Computed values

compound; space group; system; theory; remark; surface energy [J/m2]
cubic Laves phase MgZn2; -; (100) face; r2SCAN; -; 0.98
Zr2Ni3P3; Pnma; (001) surface, no spin; r2SCAN; -; 1.52
ruthenium tetracarbonyl; Ibam, #72; (100) face; r²SCAN+rVV10; -; 0.10
Bi2FeGaO6; P1, #1; (111) face; r²SCAN+U; may be polar; 0.91
NbI3Cl; C2/m, #12; (20-1) face; r²SCAN+rVV10; -; 0.13
Y4CuTe8; Pc; (11-1) surface; r²SCAN+rVV10; -; 0.62
Cu2InBSe4; I-4, #82; (110) face; r²SCAN+rVV10; -; 0.50
AgCuVO4; Pnma, #62; (011) face; r2SCAN; -; 0.59
HfTa2; P63/mmc; (20-21) surface; r2SCAN; -; 2.30
potassium tetraperoxoniobate; I-42m, #121; (101) face; r2SCAN; -; 0.35
potassium tetrafluorobromate; I4/mcm, #140; (100) face; r²SCAN+rVV10; -; 0.24
V5P3; P6_3/mcm, #193; (10-12) face; r2SCAN; -; 1.59
zircon gadolinium vanadate; -; (310) face; r2SCAN; -; 0.77
BiMg2FeO6; R3, #146; (2-1-16) face; r2SCAN; may be polar; 1.13
YNi5; P6/mmm, #191; (11-20) face; r2SCAN; -; 2.16
Ru2GeP; P2_1/c, #14; (210) face; r2SCAN; -; 1.77
In3S4; Fd-3m, #227; (111) face; r2SCAN; -; 0.03
Os2Ge3; Pbcn; (110) surface; r2SCAN; may be polar; 1.72
Cs2HgAlBr6; Fm-3m; (110) surface; r²SCAN+rVV10; perhaps lowered by a distortion; 0.16
Cu2MgIn2S5; C2; (42-3) surface; r2SCAN; -; 0.58
A15 Nb3Ir; -; (111) face; r2SCAN; -; 2.86
Ca3Zn3Ga2; Cmcm, #63; (001) face; r2SCAN; -; 0.75
orthorhombic indium monosulfide; Pnnm, #58; (100) face; r²SCAN+rVV10; -; 0.65
Sc2OsPt; Fm-3m; (111) surface; r²SCAN+rVV10; -; 2.45